DFT results

Formula, System, Functional, Remark, Stable charge state across the a-InGa3Zn2O8 band gap [e]
O vacancy in the vicinity of the a-InGa3Zn2O8/a-Al2O3 interface, "d = 4.0 Å from interface 2 into a-Al2O3, local coordination 3 × Al", hybrid DFT (HSE06), one site in one model; shallow levels aren't counted; the defect moves or rebonds away from this site; a lower structure may be missing, 2
an O vacancy with added F near the interface of amorphous HfO2 on amorphous InGa3Zn2O8, 1.4 Å into the amorphous InGa3Zn2O8 from interface 1, HISS, one site in one model; shallow levels aren't counted; includes a wider rearrangement of the stack, 1